First-principles data

Ba2PbGeO6 (space group P4/mmm) was studied in optB86b-vdW, where its formation enthalpy equals -2.13 eV/atom. Cr2TaMoC4 (space group No. 25) was studied in WC (remark: doubtful: it includes the strain energy of another functional's geometry), where its formation enthalpy equals -0.09 eV/atom.